Calculated properties

We ran DFT (r2SCAN) on Ta3Co3C (Fd-3m) and found that its DOS at the Fermi level (SOC included) is 0.95 per eV per atom and its cohesive energy with SOC is 6.60 eV per atom.
We ran DFT (r2SCAN) on Ga2Mg3 (P4/mbm) and found that its perceptual lightness L* is 91, its CIE 1976 a* coordinate is 2, its CIE 1976 b* coordinate is 3 and its CIELAB chroma is 4.
When Rh2GeBi (Pmc21) is calculated with DFT (r2SCAN), the Bader partial charge averaged over Rh sites is -0.43 e, the Bader partial charge averaged over Ge sites is 0.38 e and the Bader partial charge averaged over Bi sites is 0.49 e.
We ran DFT (r2SCAN) on BaMg8Ag4 (I4/mmm) and found that its Ba 5p electron count per atom (filled states) is 6.0, its occupied Ba 5p band center relative to the Fermi level is -13.66 eV, its Ag 4d electron count per atom (filled states) is 9.9 and its occupied Ag 4d band center relative to the Fermi level is -5.12 eV.